Simulation summary

- WSi2 (tungsten silicide) in Pnma, no. 62, under biaxial strain of -1.6% in the (001) plane: r2SCAN+rVV10 density of states within about 0.4 eV of the Fermi level 0.094 states/eV per atom
- La2Pd4Si4ON in P4/mmm: r²SCAN density of states within about 0.4 eV of the Fermi level 0.409 states/eV per atom
- intermetallic Nb4Co3Ni3Cu2 in Pm, no. 6, under biaxial strain of -0.8% in the (001) plane: r2SCAN+SOC density of states within about 0.4 eV of the Fermi level 1.156 states/eV per atom
- intermetallic Ni2AuCuSn4 in P312, no. 149: HSE density of states within about 0.4 eV of the Fermi level 0.323 states/eV per atom